When GaHoBa$_2$Se$_5$ [P$\bar{1}$] is calculated with HSE (remark: 4f levels left out), the computed energy band gap is 2.47 eV.
When BeIr$_2$Si [Fm$\bar{3}$m] is calculated with BEEF-vdW, the computed energy band gap is 0.00 eV.
We ran HSE on Ba$_3$O$_4$ [I4/mmm] and found that its computed energy band gap is 2.72 eV.
We ran r²SCAN on Cu$_{49}$TcGe$_6$ [Pmm2] and found that its computed energy band gap is 0.00 eV.